WMo3S4Se4 (Pm), -2% biaxial strain in the (001) plane / GFN1-xTB (tight binding) (remark: doubtful: it relaxed to a cell whose proportions differ from the given one's by over 8%) / V/N 17.9 Å³ per atom
WMoN2 (P6_3/mmc), (0001) plane strained biaxially by -1.6% / PET-MAD-S 1.6 (machine-learned potential) / V/N 9.8 Å³ per atom